Simulation summary

crystal & symmetry & system & theory & remark & surface formation energy [J m-2] \\
\hline
LiSbO3 & R3c & (10-14) surface & r²SCAN+rVV10 & may be polar & 1.99 \\
tetragonal Ag$_{4}$TeS$_{5}$ & I4/m, #87 & (112) slab & r²SCAN & - & 0.39 \\